Calculated properties

PBE run on TiW₂NiGe₈ [Pm] finished: mean interatomic distance between tungsten and its 9 nearest neighbouring atoms = 2.686 Å